With r2SCAN+rVV10, we obtain for Cu4ZrTe4 (I-42m) a shear modulus G of 29 GPa and a Young's modulus E of 76 GPa.

Calculations on SiPSe (Pnna) with HSE06+D3 yield a computed direct gap Eg^dir of 2.72 eV, a computed E_gap with SO coupling of 2.42 eV, a volumetric mass density of 3.54 g/cm3 and an energy relative to competing phases of 69 meV per atom.